Formula	Symmetry	Case	Functional	Remark	Result
α-quartz SiO2(0001) with 9.7 geminal silanols per nm²	-	ordered monolayer of the silanetriol C11H26O4Si (O-H* + R-Si(OH)3 → O-Si(OH)2R* + H2O, R = 11-hydroxyundecyl), 3.25 molecules per nm², 2 per cell	optB88-vdW on rev-vdW-DF2 geometries	this kind of calculation missed its lab check; such changes were mostly too negative; the silanes aren't cross-linked; includes a rearrangement of the surface	change in work function on coating (the step in the vacuum level, with no band bending) -0.45 eV
hydroxylated monoclinic HfO2(-111), with 2.3 terminal OH and 2.3 bridging OH per nm²	-	surface Hf atom (bonded to 6 O, and to O of the adsorbate; 1.6 Å below the adsorbate-free surface's top heavy atom; one of 2 alike) beside the adsorbed product of the step O-H* + Si(OEt)4 → O-Si(OEt)3* + EtOH, coverage 0.76 per nm²	HSE06 ΔSCF on r2SCAN+rVV10 geometries	its lab check passed, but had no case like this; the product may have lower forms; less sure for a transition metal in a compound	core-level Hf 4f7/2 binding-energy shift (relative to the substrate's own line) 0.20 eV
amorphous 1:1:4 indium-gallium-zinc oxide	-	O atom (bonded to 2 In, 1 Ga and 1 Zn; 2.83 Å from the defect) at an O vacancy holding one H (charge -1; as H on metal; the missing O was bonded to 1 In and 3 Zn; nearest metals Zn at 1.6 Å, Zn at 1.8 Å, In at 2.0 Å, Zn at 2.1 Å and Zn at 3.5 Å)	HSE06 on r2SCAN geometries	such values missed their lab check; a learned potential made the glass; it may ionize in a larger cell; metals trap two of the electrons, and in HSE06 such forms are almost never as stable as charge +1	quadrupole coupling C_Q of ¹⁷O -2.69 MHz
amorphous 2:1:3 indium-gallium-zinc oxide	-	O atom (bonded to 1 In and 3 Zn; 3.69 Å from the defect) at interstitial H (charge +1; as a hydroxyl; nearest metals Zn at 2.3 Å, Zn at 2.3 Å, Zn at 2.7 Å, Zn at 2.7 Å and Ga at 2.8 Å)	DFT-r2SCAN	not checked against measurements; a learned potential made the glass; without the cell's charged background, about 0.2 eV higher per unit of positive charge; with the core hole its sign may differ	initial-state O 1s binding-energy shift (relative to its element's mean in the defect-free film) 0.06 eV; initial-state O 1s binding-energy shift (relative to the same atom without the defect) -0.12 eV
zinc-blende GaP	F-43m	N on P's site next to interstitial H, in its lowest form at each charge	DD-r2SCAN	not checked against measurements	transition level above valence band (+1/0) 1.27 eV; pressure coefficient of the transition level's height above the valence band (+1/0) -11 meV/GPa; pressure coefficient of the transition level's depth below the conduction band (+1/0) -7 meV/GPa
coincidence interface of Si-terminated NiSi2(111) with Ta-terminated WC-type TaN(0001)	-	matched at 7:12 surface cells, rotated by 10.9°, TaN strained by -1% and -1%	r2SCAN+rVV10	not checked against measurements; an idealized interface	work of cleaving inside the NiSi2, leaving its interfacial layer attached 2.60 J/m²
gaseous AlF2	-	name: aluminium difluoride	PBE0-D3(BJ)//ωB97X-D3(BJ)	not checked against measurements	vertical ionization energy 9.70 eV; vertical electron affinity 1.64 eV; adiabatic electron affinity 1.89 eV; anion vertical detachment energy 2.21 eV
gaseous AlMe(NMe2)2	-	name: bis(dimethylamido)(methyl)aluminium	binary-encounter-Bethe (BEB) theory on Hartree-Fock orbitals with an ωB97M-V threshold	not checked against measurements	electron-impact ionization rate coefficient (Maxwellian electrons, kT = 2 eV) 7.1e-16 m³/s; electron-impact ionization rate coefficient (Maxwellian electrons, kT = 3 eV) 4.8e-15 m³/s; electron-impact ionization rate coefficient (Maxwellian electrons, kT = 5 eV) 2.9e-14 m³/s; electron-impact ionization rate coefficient (Maxwellian electrons, kT = 10 eV) 1.5e-13 m³/s
gas-phase dissociation MoCp2(NH2)⁺ → MoCp(NH2)⁺ + Cp	-	-	ωB97M-V//ωB97X-D3(BJ)	not checked against measurements	dissociation energy at 0 K 4.34 eV
HN(CH3)2 adsorbate on Mo(111)	-	-	optB88-vdW//rev-vdW-DF2	the same calculation in rev-vdW-DF2 missed its lab check	adsorption energy (negative if bound) -1.36 eV; formation energy (against CH4(g), NH3(g) and H2(g)) 0.52 eV
gas-phase reaction AlCp3 → AlCp2 + Cp	-	-	a collision-limit estimate on ωB97M(2)//PBE0-D3(BJ)	not checked against measurements	log10 of an upper bound on the high-pressure rate constant in s⁻¹ (200 °C) -10.5; log10 of an upper bound on the high-pressure rate constant in s⁻¹ (300 °C) -5.3; log10 of an upper bound on the high-pressure rate constant in s⁻¹ (400 °C) -1.6
a Ge vacancy near the interface of SiO2 on Si0.75Ge0.25(001) strained to Si	-	6.3 Å into the Si0.75Ge0.25 from interface 1, at a site bonded to 1 Ge + 3 Si, Fermi level at the VBM of Si0.75Ge0.25, against Ge	HISS	one site in one model; a nearby site is lower; a lower state of another sort isn't counted; not converged with the cell's size; not checked against measurements	formation energy (charge -2) 6.17 eV
Mo2OsB2	Pnnm, No. 58	r2SCAN structure, axes c < a < b	DFT-r2SCAN	-	mean Fermi velocity 3.64 ×10⁵ m/s
pair of neutral Sc and Pd atoms in vacuum	-	lowest electronic state found, relative to the separate atoms	scalar-relativistic MP2	not checked against measurements	interaction energy (1.3 Å apart) 23.99 eV; interaction energy (1.5 Å apart) 6.114 eV; interaction energy (1.6 Å apart) 2.020 eV; interaction energy (1.8 Å apart) -1.792 eV; interaction energy (2 Å apart) -2.854 eV
amorphous InGaZnO4	-	O atom (neighbours Ga at 1.81 Å (which has 4 O), Ga at 1.86 Å (4 O), In at 2.23 Å (6 O); 2.62 Å from the defect) at an O vacancy (charge +2; the missing O was bonded to 1 In, 1 Ga and 2 Zn; nearest metals Zn at 1.9 Å, Ga at 2.1 Å, Zn at 2.5 Å, In at 3.0 Å and Ga at 3.1 Å)	LAK on r2SCAN geometries	such values missed their lab check; a learned potential made the glass	quadrupole coupling C_Q of ¹⁷O 4.85 MHz; field-gradient asymmetry η 0.58
AlN(10-10) surface with each top-layer Al capped by one NH2 and each top-layer N by one H	-	band of the C-H stretch of CH3 bonded to N (the highest in wavenumber of 3 such; one mode per cell) at the reacting site after the step N-H* + Hf(NEtMe)4 → N-Hf(NEtMe)3* + HNEtMe, 0.9 nm² cell	rev-vdW-DF2	not checked against measurements; the product may have lower forms	infrared intensity (per cell, field normal to the surface) 2.7 km/mol
gaseous AgCl(C2H4)⁻	-	doublet, anion of: chloro(ethylene)silver	ωB97X-D3(BJ)	-	zero-point energy 1.379 eV; lowest harmonic wavenumber 70 cm-1; highest harmonic wavenumber 3216 cm-1
rutile TiO2 with 1 Zn_Ti and 1 V_O per 8-f.u. cell	-	lowest arrangement found, stress-free, space group Cm, the ideal rutile cell's axes a ≤ b	DFT-PBEsol	the same calculation in PBEsol on the r2SCAN+rVV10 structure missed its lab check	optical permittivity along a 6.26; optical permittivity along b 6.26; optical permittivity along c 7.06
β-Si3N4(0001) (6.0 NH2/nm², 6.0 NH/nm²)	-	Cl atom (in Cl3Hf; bonded to Hf) of the adsorbed product of the step N-H* + HfCl4 → N-HfCl3* + HCl, coverage 0.67 per nm²	PBEsol ΔSCF on r2SCAN+rVV10 geometries	not checked against measurements; the product may have lower forms	core-level Cl 2p3/2 binding-energy shift (relative to Cl bonded to Hf in gaseous HfCl4) -3.97 eV
single Al adatom on a pseudomorphic Al monolayer on Ru(0001)	-	-	DFT-PBEsol	not checked against measurements; the added element's arrangement is assumed	hopping diffusion barrier in the easiest direction 0.211 eV
an extra Ca atom in organosilicate glass (SiCOH) with one methyl group to each Si	-	charge 0, mean over cells' lowest sites	DFT-r2SCAN	the glass is a bond-switching model	Bader charge of Ca 1.63 e; net spin moment 0 μB
reaction Ti(N(CH3)2)2Cl2(g) + 4 Al(CH3)2Cl(g) + 3/2 H2(g) → TiAl(s) + 3 Al(CH3)Cl2(g) + 2 CH3NCH2(g) + 5 CH4(g)	-	-	RPBE//rev-vdW-DF2	this method missed its lab check, putting depositions too far uphill	electronic reaction energy -0.47 eV; reaction free energy with each gas at 1 bar (200 °C) -2.13 eV; reaction free energy with each gas at 1 bar (300 °C) -2.48 eV; reaction free energy with each gas at 1 bar (400 °C) -2.82 eV
NH2N(a) → NH2(a) + N(a) on the Ir(111) facet	-	-	optB88-vdW//rev-vdW-DF2	not checked against measurements	reaction energy (each species adsorbed separately) -1.02 eV
SrF2 in its bulk form	Fm-3m	etch reaction SrF2(s) + 2 H2(g) → SrH2(g) + 2 HF(g)	HSE06-D3(BJ)//r2SCAN+rVV10	only r2SCAN+rVV10 has a lab check's verdict	overall reaction energy per atom removed 8.90 eV